When a neutral Sb-on-As antisite in In4AsSb3 in I-42m (32-atom cell) is calculated with r²SCAN, the mean outward shift of the defect site's first shell of neighbours is 0.133 Å and the largest shift of a host atom is 0.134 Å. When a neutral vacancy on the manganese sublattice in Cu$_{2}$MnS$_{4}$Si in I$\bar{4}$2m, No. 121 (cell size N$_{atoms}$ = 32) is calculated with r²SCAN, the mean outward shift of the defect site's first shell of neighbours is -0.128 Å and the largest shift of a host atom is 0.132 Å. We ran r²SCAN on neutral nickel on the magnesium site in In$_{3}$Mg$_{2}$Ni$_{3}$ in P6$_{3}$/mcm, No. 193 (cell size N$_{atoms}$ = 32) and found that its mean outward shift of the defect site's first shell of neighbours is -0.177 Å and its largest shift of a host atom is 0.280 Å. When a neutral vacancy on the nitrogen sublattice in N$_{2}$RbV in Fd$\bar{3}$m, No. 227 (cell size N$_{atoms}$ = 32) is calculated with r²SCAN, the mean outward shift of the defect site's first shell of neighbours is -0.093 Å and the largest shift of a host atom is 0.166 Å. We ran r²SCAN on a neutral vacancy on the platinum sublattice (site 5 of 5) in La$_{2}$PPt$_{8}$ in Cm, No. 8 (cell size N$_{atoms}$ = 33) and found that its mean outward shift of the defect site's first shell of neighbours is -0.043 Å and its largest shift of a host atom is 0.080 Å. When a neutral vacancy on the niobium sublattice (site 3 of 3) in C$_{6}$Nb$_{5}$Ti in C2/m, No. 12 (cell size N$_{atoms}$ = 36) is calculated with r²SCAN, the mean outward shift of the defect site's first shell of neighbours is 0.048 Å and the largest shift of a host atom is 0.117 Å. When a neutral vacancy on the yttrium sublattice in GeMnY in Pnma, No. 62 (cell size N$_{atoms}$ = 24) is calculated with r²SCAN, the mean outward shift of the defect site's first shell of neighbours is -0.014 Å and the largest shift of a host atom is 0.066 Å. When neutral bismuth on the tellurium site in Bi$_{2}$La$_{3}$Te in P$\bar{3}$m1, No. 164 (cell size N$_{atoms}$ = 24) is calculated with r²SCAN, the mean outward shift of the defect site's first shell of neighbours is -0.010 Å and the largest shift of a host atom is 0.013 Å. When a neutral Co vacancy in NbCoAl5 in P4/mmm (28-atom cell) is calculated with r²SCAN, the mean outward shift of the defect site's first shell of neighbours is -0.025 Å and the largest shift of a host atom is 0.037 Å. When a neutral vacancy on the lanthanum sublattice in La$_{2}$MoO$_{6}$ in P2$_{1}$/c, No. 14 (cell size N$_{atoms}$ = 36) is calculated with HSE06, the mean outward shift of the defect site's first shell of neighbours is 0.244 Å and the largest shift of a host atom is 1.147 Å. When a neutral vacancy on the gold sublattice (13-fold site) in Au$_{3}$Ni in P4/mmm, No. 123 (cell size N$_{atoms}$ = 32) is calculated with r²SCAN, the mean outward shift of the defect site's first shell of neighbours is -0.060 Å and the largest shift of a host atom is 0.105 Å. We ran r²SCAN on a neutral vacancy on the palladium sublattice (next to 2 Pd and 10 Pt) in Pd$_{3}$Pt$_{4}$ in Immm, No. 71 (cell size N$_{atoms}$ = 35) and found that its mean outward shift of the defect site's first shell of neighbours is -0.059 Å and its largest shift of a host atom is 0.112 Å. When a neutral vacancy on the oxygen sublattice in LiO$_{6}$Sr$_{3}$Ta in R$\bar{3}$c, No. 167 (cell size N$_{atoms}$ = 44) is calculated with r²SCAN, the mean outward shift of the defect site's first shell of neighbours is 0.004 Å and the largest shift of a host atom is 0.178 Å. When a neutral vacancy on the cadmium sublattice (site 1 of 6) in Cd$_{6}$HgS$_{3}$Te$_{4}$ in R3m, No. 160 (cell size N$_{atoms}$ = 42) is calculated with PBEsol, the mean outward shift of the defect site's first shell of neighbours is -0.379 Å and the largest shift of a host atom is 0.383 Å. When neutral silicon on the lithium site in BaLi$_{2}$SiTe$_{4}$ in I$\bar{4}$2m, No. 121 (cell size N$_{atoms}$ = 32) is calculated with r²SCAN, the mean outward shift of the defect site's first shell of neighbours is 0.008 Å and the largest shift of a host atom is 0.196 Å. We ran r²SCAN on neutral antimony on the phosphorus site (site 4 of 5) in B$_{6}$P$_{5}$Sb in Cm, No. 8 (cell size N$_{atoms}$ = 48) and found that its mean outward shift of the defect site's first shell of neighbours is 0.197 Å and its largest shift of a host atom is 0.221 Å.